Calculated properties

Within r2SCAN, Ca4RhZn (space group F-43m, #216) is found to have a ρ of 3.24 g cm⁻³, an energy relative to the most stable decomposition products of 49 meV per atom, a cohesion energy of 2.79 eV atom⁻¹ and an electronic density of states at the Fermi level N(EF) of 0.58 per eV per atom.
Nb4Au (space group I4/m) was studied in r2SCAN, where its ρ equals 10.54 g cm⁻³, its cohesion energy equals 5.88 eV atom⁻¹ and its electronic density of states at the Fermi level N(EF) equals 0.905 per eV per atom.
CdTi2O5 (space group Cmcm, #63) was studied in r2SCAN, where its ρ equals 4.81 g cm⁻³, its energy relative to the most stable decomposition products equals 50 meV per atom and its cohesion energy equals 5.87 eV atom⁻¹.
Within r2SCAN, ZnHf6N3 (space group P21/m, #11) is found to have a ρ of 12.84 g cm⁻³, an energy relative to the most stable decomposition products of 93 meV per atom, a cohesion energy of 6.60 eV atom⁻¹ and an electronic density of states at the Fermi level N(EF) of 0.44 per eV per atom.